DFT results

Formula & Symmetry & Case & Method & Remark & Spin density integrated over the atom's Voronoi cell [electrons] \\
\hline
Si & - & pair made of an interstitial H atom and an interstitial Fe atom, charge +1, spin 1, about Cs symmetry, nucleus: Si with 1 H at 1.64 Å, 4 Si at 2.36 to 2.55 Å and 1 Fe at 2.44 Å, 2.44 Å from the atom with the most spin & PBEsol on HSE06 geometries & - & -0.021 \\
monoclinic HfO2 & - & pair made of the O vacancy and a substitutional Ti impurity at the Hf site, charge -1, spin 1/2, on the O site with 3 Hf at a mean 2.08 Å, about C1 symmetry, nucleus: Hf with 6 O at 2.03 to 2.27 Å, 3.31 Å from the atom with the most spin & DD-PBE0 on HSE06 geometries & - & -0.043 \\
4H-SiC & P63mc & N on C's site next to a vacancy of Si, 4H polytype, charge -2, spin 1/2, on the hexagonal site of C and the quasi-cubic site of Si, about C1 symmetry, nucleus: Si with 4 C at 1.83 to 1.90 Å, 1.83 Å from the atom with the most spin, the lower in isotropic coupling's size of 2 such & r2SCAN on HSE06 geometries & - & 0.006 \\
beta-Si3N4 & - & pair made of an interstitial O atom and the Si vacancy, charge +3, spin 1/2, about C1 symmetry, nucleus: Si with 4 N at 1.71 to 1.77 Å, 2.68 Å from the atom with the most spin & DD-PBE0 on HSE06 geometries & - & 0.018 \\
alpha-quartz SiO2 & #154 & interstitial Fe atom, charge +1, spin 3/2, about C2 symmetry, nucleus: Si with 4 O at 1.59 to 1.64 Å, 2.73 Å from the atom with the most spin & PBEsol on HSE06 geometries & - & -0.001 \\
zinc blende Si0.5Ge0.5 & #216 & pair made of an interstitial H atom and the Si vacancy, an ordered alloy, charge 0, spin 1/2, about Cs symmetry, nucleus: Si with 4 Ge at 2.39 to 2.42 Å, 5.96 Å from the atom with the most spin, mean of 2 alike & PBEsol on HSE06 geometries & - & 0.027 \\
rutile SnO2 & P42/mnm & N on O's site, charge +3, spin 1, about C1 symmetry, nucleus: Sn with 4 O at 1.92 to 2.07 Å and 1 N at 2.22 Å, 2.22 Å from the atom with the most spin & PBEsol on HSE06 geometries & this charge is never the stable one & 0.031 \\